r²SCAN run on CoAg4Cu5 (No. 156) finished: average volume per atom = 14.0 Å³/atom